First-principles data

DFT (r2SCAN) predicts that ordered Hf₀.₂₅Zr₀.₇₅Nb₂ in R3m, #160 has a d_NN(Nb–Nb) of 2.76 Å, a distance between the nearest hafnium and niobium atoms of 3.23 Å and a distance between the nearest zirconium and niobium atoms of 3.23 Å.

DFT (r2SCAN) gives Sr₂Al₃Si₄ in Cmce, #64 an average imaginary part of the interband relative permittivity (800–2500 nm) of 33.

DFT (r2SCAN) gives ScTa₅C₄ in C2/m, #12 an average imaginary part of the interband relative permittivity (800–2500 nm) of 29.

r2SCAN+rVV10 gives Tl₂MnSb₂Se₆ in C2/m, #12 an EFG tensor eigenvalue V_zz for Sb of -0.65 ×10²¹ V/m², a η_Q(Sb) of 0.49, a Sb quadrupolar coupling constant C_Q (absolute value) of 8.51 MHz and a position of the highest-frequency peak in the antimony NQR spectrum of 2.45 MHz.

r2SCAN+rVV10 predicts that KCaPmBr₆ in P-31c, #163 has a conduction-band effective mass of 4.60 mₑ.

r2SCAN+rVV10 predicts that NaGe₃SbTe₅ in R3m, #160 has a valence-band separation E_v1 − E_v2 of 0.06 eV.

DFT (r2SCAN) predicts that the 121Sb Mössbauer spectrum of Ti₃CSbN in P-3m1, #164 has an isomer shift at Sb nuclei (InSb standard) of -0.02 mm/s, a Sb Mössbauer quadrupole coupling constant e²qQ of 10.57 mm/s, an EFG tensor eigenvalue V_zz for Sb of -24.1 ×10²¹ V/m² and a η_Q(Sb) of 0.00.

hybrid DFT (HSE06) predicts that KNa₂Ag₂Br₅ in C2/m, #12 has a theoretical E_g^dir of 3.69 eV and a theoretical energy gap including spin-orbit interaction of 3.58 eV.

r2SCAN+rVV10 predicts that Sn2TeBr2 in R-3m has an average Bader volume of Sn of 24.8 Å^3, an average Bader volume of Te of 38.3 Å^3 and an average Bader volume of Br of 38.4 Å^3.

r2SCAN+rVV10 predicts that KNp₂I₆ in P-31m, #162 has a V/N of 45.7 A^3/atom.

DFT (r2SCAN) predicts that HfNb2Sb in Cmcm has a real part of the relative permittivity at 633 nm of 1.8 and an ε″(633 nm) of 22.

r2SCAN+rVV10 predicts that Cs₂Ce₂PaS₆ in C2/m, #12 has a theoretical bandgap of 0.59 eV.

DFT (r2SCAN) predicts that Rh₃Ge in I4/mcm, #140 has a plasma frequency ω_p of 2.83 eV, a root-mean-square Fermi velocity of 2.26 ×10⁵ m/s, a ρ_0 × λ of 16.0 ×10⁻¹⁶ Ω m², a minimum plasma frequency of 2.81 eV, a Drude plasma energy (maximum over directions) of 2.84 eV and a product of resistivity and electron mean free path along the most favourable axis of 15.6 ×10⁻¹⁶ Ω m².

DFT (r2SCAN) gives Ti₆O₂N in Pnnm, #58 a λ at the reflectance dip of 390 nm and a reflectance R(λ_dip) of 47 %.

DFT (r2SCAN) gives BaAlSn3 in I4mm a plasma frequency ω_p of 5.53 eV, a root-mean-square Fermi velocity of 10.1 ×10⁵ m/s, a ρ_0 × λ of 17.7 ×10⁻¹⁶ Ω m², a minimum plasma frequency of 1.55 eV, a Drude plasma energy (maximum over directions) of 6.69 eV and a product of resistivity and electron mean free path along the most favourable axis of 12.3 ×10⁻¹⁶ Ω m².

r2SCAN+rVV10 predicts that C₁₆H₃₂CoN₂O₁₆P₄ in P-1, #2 has a Bader partial charge averaged over N sites of -1.21 e, a Bader partial charge averaged over H sites of 0.28 e, a Bader partial charge averaged over Co sites of 1.48 e, a Bader partial charge averaged over C sites of 0.02 e, a Bader partial charge averaged over P sites of 3.86 e and a Bader partial charge averaged over O sites of -1.49 e.

r2SCAN+U predicts that FeHfTaO6 in P42nm has an oxygen 2p occupation number per atom of 5.0 and a VBM-referenced center of mass of the occupied O 2p partial DOS of -2.59 eV.

DFT (r2SCAN) predicts that Ba₂Pd₂Ge in Fdd2, #43 has a Bader partial charge averaged over Ba sites of 1.17 e, a Bader partial charge averaged over Pd sites of -0.85 e and a Bader partial charge averaged over Ge sites of -0.64 e.

DFT (r2SCAN) gives Sc5ZrN6 in C2/m an EFG tensor eigenvalue V_zz for Zr of -0.21 ×10²¹ V/m², a η_Q(Zr) of 0.12, a Zr quadrupolar coupling constant C_Q (absolute value) of 0.901 MHz and a position of the highest-frequency peak in the zirconium NQR spectrum of 0.270 MHz.

DFT (r2SCAN) predicts that ZrMoGa in Imma, #74 has a ρλ product along the least favorable axis of 13.7 ×10⁻¹⁶ Ω m².

DFT (r2SCAN) gives Sr₄ZnSn in P-1, #2 a magnetic moment of 0.00 μB per atom.

DFT (r2SCAN) gives KPb2IrO6 in Pnnm a magnetic moment of 0.00 μB per atom.

r2SCAN+U predicts that Ba₂Nd₂Fe₄O₁₁ in Cmmm, #65 has a density of states effective mass for electrons of 2.0 mₑ, a conduction band effective density of states N_c at 300 K of 7.2e+19 per cm³, a splitting between the lowest CB and the next like-spin CB of 0.17 eV, an effective hole mass of 2.3 mₑ, a density of states effective mass of holes of 5.6 mₑ and a VB effective density of states at 300 K of 3.4e+20 per cm³.

DFT (r2SCAN) predicts that NaLiU2S5 in I4/m has an energy above the hull (EAH) of 69 meV per atom, an atomization energy per atom of 4.82 eV per atom, a density of 5.54 g/cc and a formation energy per atom including spin-orbit coupling of -1.675 eV per atom.